First-principles data

monoclinic Ga4InAgTe8 in C2 by r2SCAN+rVV10 → formation energy -0.4 eV per atom
monoclinic BaTeSe3 in P2_1/m by r2SCAN+rVV10 → formation energy -1.0 eV per atom
trigonal RhCoAsO6 in P-31c by r2SCAN+U → formation energy -1.2 eV per atom
Ac2SiCl2 in P-3m1 by r2SCAN+rVV10 → formation energy -1.9 eV per atom